Within DFT-PBEsol, the band of the Ge-N stretch of NH2 bonded to Ge (mixed with the wag of NH2 bonded to Ge; one mode per cell) at the reacting site after the step NH3(g) → NH2* + H* (at the two atoms of one dimer (bare Ge and bare Ge)) on otherwise H-terminated Si(001)-2×1 (2.4 nm² cell) (remark: the product may have lower forms) is found to have a harmonic wavenumber of 655 cm-1.
Within DFT-PBEsol, the band of the bend of OH bonded to Si (mixed with the Si-O stretch of OH bonded to Si; motion of the slab's own bonds; one mode per cell) at the reacting site after the step Hf-O-H* + SiMe3(NMe2) → Hf-O-SiMe3* + HNMe2 (earlier: HfCl4 binds at O-H and loses Cl as HCl, then H2O replaces the grafted group's Cl with OH, releasing HCl (three times)) on OH-terminated α-cristobalite SiO2(101) with 4.9 single Si-OH groups per nm² (1.6 nm² cell) (remark: such values missed their lab check in r2SCAN+rVV10; another conformer than in r2SCAN+rVV10; the product may have lower forms) is found to have a harmonic wavenumber of 1111 cm-1.
Within rev-vdW-DF2, the band of the bend of GeH bonded to three Ge (2 modes per cell) beside the reacting site before the step SiH3CH3(g) → SiH2CH3* + H* (at two bonded surface atoms (bare Ge and bare Ge)) on otherwise hydrogen-terminated Ge(110) surface (1.4 nm² cell) is found to have a harmonic wavenumber (intensity-weighted mean) of 547 cm-1.
Within rev-vdW-DF2, the band of the antisymmetric Mo-F stretch of F bonded to Mo (the lower in wavenumber of 2 such; one mode per cell) at the reacting site after the step MoF6 → MoF5* + F* on bare Ir(111) (1.0 nm² cell) (remark: such values missed their lab check in r2SCAN+rVV10; the product may have lower forms) is found to have a harmonic wavenumber of 624 cm-1.
Fe replacing Ga complexed with Mg replacing Ga in wurtzite gallium(III) nitride (charge -1, Cs symmetry, local vibrational mode: the 3rd highest of 3, in a phonon gap) was studied in DFT (r2SCAN) (remark: its lab check passed, but had no case like this), where its harmonic wavenumber equals 364 cm-1 and its harmonic wavenumber (²⁶Mg in place of ²⁴Mg at the defect's Mg) equals 359 cm-1.
The band of the antisymmetric deformation of CH3 bonded to C (mixed with the scissor of CH2 bonded to two C; 2 modes per cell) at the reacting site after the step O-H* + Si(nPr)Cl3 → O-Si(nPr)Cl2* + HCl on hydroxylated m-HfO2(-111) (2.3 terminal OH and 2.3 μ-OH per nm²) (1.3 nm² cell) was studied in rev-vdW-DF2 (remark: such values missed their lab check in r2SCAN+rVV10; the product may have lower forms), where its harmonic wavenumber (intensity-weighted mean) equals 1445 cm-1.
Within HSE06-D3(BJ), the band of the bend of OH bonded to Al and Hf (the higher in wavenumber of 2 such; one mode per cell) at the reacting site after the step O-H* + HfCl4 → O-HfCl3* + HCl on AlN(10-10) slab with a single H adsorbed on every top-layer N and a single OH on every top-layer Al (0.9 nm² cell) (remark: the product may have lower forms) is found to have a harmonic wavenumber of 1087 cm-1.
The band of the wag of CH2 bonded to C and two Rh (one mode per cell) at the reacting site before the step Et* + H* → C2H6 (earlier: C2H6 dissociates at a bond to H) on bare Rh(111) surface (1.0 nm² cell) was studied in DFT-PBEsol (remark: such values missed their lab check in r2SCAN+rVV10), where its harmonic wavenumber equals 1164 cm-1.
A Zn vacancy complexed with a H interstitial defect in zincblende zinc telluride (charge -1, C3v symmetry, local vibrational mode: the highest of 2, mainly a stretch of Te-H) was studied in PBEsol at r2SCAN's lattice, where its harmonic wavenumber (64-site cell, one k-point) equals 1834 cm-1.
Within r2SCAN+rVV10, a gain peak (mostly the N-H stretch of hydrogen-bonded NH2 bonded to Si; the lower in wavenumber of 2 such) in the infrared difference spectrum (after less before, reacting groups only, field normal to the surface, 20 cm-1 line width) of the step N-Hf(NH2)(NMe2)2* + NH3 → N-Hf(NH2)2(NMe2)* + HNMe2 (earlier: Hf(NMe2)4 binds at N-H and loses NMe2 as HNMe2, then NH3 replaces the grafted group's NMe2 with NH2, releasing HNMe2) on β-Si3N4(0001) with NH2 and NH coverages of 6.0 and 6.0 nm⁻² (1.5 nm² cell) (remark: such values missed their lab check in r2SCAN+rVV10; the product may have lower forms) is found to have a harmonic wavenumber of 3363 cm-1.
Within PBEsol at r2SCAN's lattice, Ag replacing Cd complexed with Na replacing Cd in sphalerite-type cadmium(II) telluride (charge 0, Cs symmetry, local vibrational mode: the 3rd highest of 4 found about its light atoms) (remark: may lie within the host's longitudinal optical band) is found to have a harmonic wavenumber (64-site cell, one k-point) of 159 cm-1.
The band of the Si-C stretch of CH3 bonded to Si (one mode per cell) at the reacting site after the step SiHMe3 → SiMe3* + H* on bare Ru(0001) (1.0 nm² cell) was studied in DFT-PBEsol (remark: such values missed their lab check in r2SCAN+rVV10; the product may have lower forms), where its harmonic wavenumber equals 656 cm-1.
Within DFT-PBEsol, the band of the W-O stretch of O bonded to C and two W (mixed with the skeletal bend at C bonded to O, Ru and three W; one mode per cell) at the reacting site after the step Ru(dmbd)(CO)3 → Ru(dmbd)(CO)2* + CO* (dmbd = 2,3-dimethylbutadiene) on bare W(110) surface (1.1 nm² cell) (remark: such values missed their lab check in r2SCAN+rVV10; the product may have lower forms) is found to have a harmonic wavenumber of 317 cm-1.
Mg replacing Si complexed with a F interstitial defect in 4H-carborundum (P6_3mc, #186) (4H polytype, charge +1, C1 but nearly Cs symmetry, local vibrational mode: the 3rd highest of 5, mostly of atoms other than the defect's F and Mg, in a phonon gap) was studied in PBEsol at r2SCAN's lattice (remark: its lab check passed, but had no case like this; the ground state's spin is unsure), where its harmonic wavenumber equals 656 cm-1.
Within rev-vdW-DF2, the band of the bend of OH bonded to Ga and In (the 4th highest in wavenumber of 4 such; one mode per cell) at the reacting site before the step O-H* + O-AlCl2* → (O)2AlCl* + HCl (earlier: AlCl3 monomer binds at O-H and loses Cl as HCl) on amorphous InGaZnO4 with 6.9 OH per nm² (1.2 nm² cell) (remark: such values missed their lab check in r2SCAN+rVV10; one small patch, and a learned potential made the glass; other bonds also changed, which the equation doesn't show) is found to have a harmonic wavenumber of 584 cm-1.
A H interstitial defect in zincblende gallium(III) phosphide (charge +1, C3v symmetry, local vibrational mode: the 3rd highest of 4, 2-fold degenerate, in a phonon gap) was studied in DFT (r2SCAN) (remark: its lab check passed, but had no case like this; less sure, as it changed much with one k-point), where its harmonic wavenumber equals 311 cm-1.
Within HSE06 at r2SCAN's lattice, Si replacing As complexed with an As vacancy in zincblende gallium(III) arsenide (charge +2, Cs symmetry, local vibrational mode: the 3rd highest of 3, mainly a stretch of Ga-Si) is found to have a harmonic wavenumber (64-site cell, one k-point) of 348 cm-1.
The band of the umbrella of CH3 bonded to Si (3 modes per cell) at the reacting site before the step O-SiMe3* + AlMe3 → O-AlMe2* + SiMe4 (earlier: SiMe3(NMe2) binds at O-H and loses NMe2 as HNMe2) on hydroxyl-covered (0001) face of alpha-Al2O3 with 15.3 bridged OH groups/nm² (1.4 nm² cell) was studied in rev-vdW-DF2 (remark: such values missed their lab check in r2SCAN+rVV10), where its harmonic wavenumber (intensity-weighted mean) equals 1217 cm-1.
The band of the skeletal bend at CH bonded to two C and two Ta (mixed with the symmetric Ta-C stretch of CH bonded to two C and two Ta; the lower in wavenumber of 2 such; 2 modes per cell) at the reacting site after the step RuCp2 → Ru(C5H5)* + C5H5* on bare Ta(110) surface (1.2 nm² cell) was studied in DFT-PBEsol (remark: such values missed their lab check in r2SCAN+rVV10; the product may have lower forms), where its harmonic wavenumber (intensity-weighted mean) equals 519 cm-1.
N on O's site next to interstitial H in cubic Y2O3 (Ia-3) (charge 0, C1 symmetry, local vibrational mode: the 3rd highest of 3, a bend or wag of H across its bond to N) was studied in RPBE at r2SCAN's lattice, where its harmonic wavenumber equals 699 cm-1.
Within rev-vdW-DF2, the band of the N-C stretch of C bonded to two C and N (mixed with the C-C stretch of CH bonded to two C; one mode per cell) at the reacting site after the step aniline → NHPh* + H* (aniline dissociates at a bond to H) on bare Cu(111) (0.9 nm² cell) (remark: such values missed their lab check in r2SCAN+rVV10; the product may have lower forms) is found to have a harmonic wavenumber of 1207 cm-1.
The band of the symmetric Hf-O stretch of O bonded to Hf and two Zr (mixed with the skeletal bend at Zr bonded to seven O; one mode per cell) at the reacting site after the step HfCl3* → HfCl2* + Cl* (earlier: HfCl4 dissociates at its bond to Cl) on pristine m-ZrO2(-111) surface (1.3 nm² cell) was studied in DFT-PBEsol (remark: such values missed their lab check in r2SCAN+rVV10; the product may have lower forms), where its harmonic wavenumber equals 646 cm-1.
Within r2SCAN+rVV10, the band of the umbrella of CH3 bonded to Ga (one mode per cell) at the reacting site after the step GaMe3 → GaMe2* + Me* on bare Mo(110) surface (1.1 nm² cell) (remark: such values missed their lab check in r2SCAN+rVV10; the product may have lower forms) is found to have a harmonic wavenumber of 1181 cm-1 and a harmonic wavenumber with D in place of H of 915 cm-1.
Within RPBE, P on Se's site next to a vacancy of W in 2H-WSe2 (P63/mmc) (2H polytype, at the measured lattice, charge -1, Cs symmetry, local vibrational mode: the highest of 2) (remark: the ground state's spin is unsure) is found to have a harmonic wavenumber of 386 cm-1.